Compound  Case  Method  Remark  Reverse barrier (from the adsorbed products) [eV]  Overall barrier (largest rise from any state to a later one, desorption included) [eV]
low-cristobalite SiO2(101) with 4.9 single silanol groups per square nanometre  reaction O-Mn(C5H5)* + N2H4 → O-Mn(NHNH2)* + CpH (co-reactant's ligand exchange; following O-H* + MnCp2 → O-Mn(C5H5)* + CpH; the grafted Mn is bonded to one O and one OH of the surface), lateral cell area of 1.63 nm²  RPBE//r²SCAN+rVV10  r2SCAN+rVV10 missed its lab check on barriers; other bonds change too; the reference surface isn't in its lowest form  0.46  0.83